Computed values

formula; symmetry; case; functional; remark; isotropic component of the ¹⁷⁷Hf hyperfine tensor [MHz]; axial part (A∥ − A_iso)/2 of the ¹⁷⁷Hf hyperfine tensor [MHz]
theta-Al2O3; C2/m; Hf_Al-F_O associate, charge -1, spin 1/2, on the O site with 3 Al at a mean 1.83 Å and the Al site with 6 O at a mean 1.93 Å, about C1 symmetry, nucleus: Hf with 5 O at 2.07 to 2.38 Å and 1 F at 2.20 Å, part of the defect and with the most spin; PBEsol on HSE06 geometries; "hardly checked against measurements for such a metal; the orbital term is left out, and may be large; the isotropic part lacks core polarization"; 26.3; -14.9
HfO2; Pca21; Al on Hf's site next to Ti on Hf's site, charge 0, spin 1/2, about C1 symmetry, nucleus: Hf with 7 O at 2.06 to 2.32 Å, 3.54 Å from the atom with the most spin; DD-PBE0 on HSE06 geometries; "a lower, rearranged state exists; the electron may be partly the host's own; the isotropic part lacks core polarization"; -4.41; 0.30
Hf1 O4 Si1; I4_1/amd; H_i-La_Hf associate, charge +2, spin 1, about C1 symmetry, nucleus: Hf with 8 O at 2.03 to 2.30 Å, 2.09 Å from the atom with the most spin; DD-PBE0 on HSE06 geometries; "the defect's images may have set the spin's place; the isotropic part lacks core polarization"; -9.20; -0.32
Hf1 O4 Zr1; Pc; Rh_Hf defect, polar orthorhombic phase, Hf and Zr in alternate (001) planes, charge +1, spin 1, about C1 symmetry, nucleus: Hf with 7 O at 2.02 to 2.40 Å, 3.43 Å from the atom with the most spin; PBEsol on HSE06 geometries; "hardly checked against measurements for such a metal; the isotropic part lacks core polarization"; 3.63; 0.69